First-principles data

compound, space group, case, theory, average hole effective mass (HSE06) [mₑ]
Cu2BeSiSe4, I-4, -, "HSE06 with spin-orbit coupling where it matters, averaged at 300 K, over all directions", 0.62
AgAl3AsPS2, "Pmc21, No. 26", carriers: holes, "HSE06 with spin-orbit coupling where it matters, averaged at 300 K, over all directions", 0.61